Computed values

Task: estimate the r2SCAN+SOC result for Sc2Fe3Ru (space group P6_3/mmc, #194).
Answer: spin magnetisation 0.80 T

Task: estimate the r2SCAN+SOC result for Ti5Mn4In (space group P4/mmm, #123).
Answer: spin magnetisation 0.17 T

Task: estimate the r2SCAN+SOC result for TaFe4Ga (space group F-43m).
Answer: spin magnetisation 1.16 T

Task: estimate the r2SCAN+SOC result for Fe4NiGe2 (space group R-3m).
Answer: spin magnetisation 1.40 T

Task: estimate the r2SCAN+SOC result for GdBiV2O8 (space group I-4m2, #119).
Answer: spin magnetisation 0.48 T

Task: estimate the r2SCAN+SOC result for Eu2H3I (space group P-3m1).
Answer: spin magnetisation 1.47 T

Q: What does r2SCAN+SOC give for Ti3MnCo2 (space group P4/mmm, #123)?
A: The spin magnetisation is 0.17 T.

Task: estimate the r2SCAN+SOC result for Gd(NO3)3·6H2O (space group P-1).
Answer: spin magnetisation 0.28 T

Task: estimate the r2SCAN+SOC result for AgV4Te8 (space group F-43m, #216).
Answer: spin magnetisation 0.24 T

Task: estimate the r2SCAN+SOC result for BaCo4Sb12 (space group Im-3, #204).
Answer: spin magnetisation 0.06 T

Task: estimate the r2SCAN+SOC result for ordered Fe5Ga0.5Al2.5 (space group I422, #97).
Answer: spin magnetisation 1.38 T

Task: estimate the r2SCAN+SOC result for C15 NbCo2.
Answer: spin magnetisation 1.00 T

Q: What does r2SCAN+SOC give for MgNi7 (space group Fm-3m, #225)?
A: The spin magnetisation is 0.56 T.

Q: What does r2SCAN+SOC give for Eu2H2IBr (space group P4mm, #99)?
A: The spin magnetisation is 1.22 T.

Task: estimate the r2SCAN+SOC result for Sc2Co3Cu (space group R-3m, #166).
Answer: spin magnetisation 0.46 T

Q: What does r2SCAN+SOC give for Ti3Mn2Cu (space group P4/mmm, #123)?
A: The spin magnetisation is 0.24 T.